According to PBEsol, GaAlN2 (R3m) has a calculated smallest direct gap of 2.641 eV.
According to PBE, tetragonal TaRe (P4/nmm) has a density of states within about 0.2 eV of the Fermi level of 0.648 states/eV per atom and a mean Fermi velocity of 3.868 10⁵ m/s.